First-principles data

Q: What does r²SCAN give for CaMgAu2Al (I-4m2)?
A: The shortest Au–Al bond length is 2.64 Å, the shortest Mg–Au bond length is 2.64 Å and the shortest Ca–Au bond length is 3.29 Å.

Task: estimate the r²SCAN+U result for Mn3O2F4 (Pmn21).
Answer: shortest Mn–O bond length 1.88 Å and shortest Mn–F bond length 1.97 Å

Task: estimate the r²SCAN+rVV10 result for RbNa(NH2)2 (Pnma).
Answer: shortest N–H bond length 1.02 Å, shortest Na–N bond length 2.42 Å and shortest Rb–N bond length 2.99 Å

Task: estimate the r²SCAN+rVV10 result for TlHIBr (R3m).
Answer: shortest H–Br bond length 1.54 Å, shortest H–I bond length 2.13 Å and shortest Tl–I bond length 3.39 Å

Task: estimate the r²SCAN+U result for Li4Mn3Sn5O16 (Cm).
Answer: shortest Li–O bond length 1.79 Å, shortest Mn–O bond length 1.95 Å and shortest Sn–O bond length 2.01 Å

Task: estimate the r²SCAN result for YPdAl2 (Cmcm).
Answer: shortest Pd–Al bond length 2.56 Å and shortest Y–Pd bond length 2.89 Å

Task: estimate the r²SCAN result for CoPdSn4 (P4/mmm).
Answer: shortest Co–Sn bond length 2.69 Å and shortest Pd–Sn bond length 2.78 Å

Task: estimate the r²SCAN result for NbRuPd (C2/m).
Answer: shortest Nb–Ru bond length 2.62 Å and closest Pd–Pd contact distance 2.67 Å

Task: estimate the r²SCAN+U result for Mn2Ti2O7 (C2/m).
Answer: shortest Ti–O bond length 1.78 Å and shortest Mn–O bond length 1.94 Å

Q: What does r²SCAN give for PuPdSn (P6_3/mmc)?
A: The shortest Pd–Sn bond length is 2.85 Å and the closest Pu–Pu contact distance is 3.04 Å.

Q: What does r²SCAN give for Ca5Si4 (C2/m)?
A: The closest Si–Si contact distance is 2.44 Å and the shortest Ca–Si bond length is 3.02 Å.

Q: What does r²SCAN+rVV10 give for C22H30MgO10 (P-1)?
A: The shortest H–O bond length is 0.97 Å, the shortest H–C bond length is 1.09 Å, the shortest C–O bond length is 1.22 Å, the closest C–C contact distance is 1.42 Å and the shortest Mg–O bond length is 2.02 Å.